Simulation summary

| Formula | Symmetry | Method | Remark | Computed bandgap energy [eV] |
|---|---|---|---|---|
| Mg1 Ni1 O6 Pr2 | P2$_1$/c, #14 | DFT (r2SCAN) | 4f levels left out | 1.77 |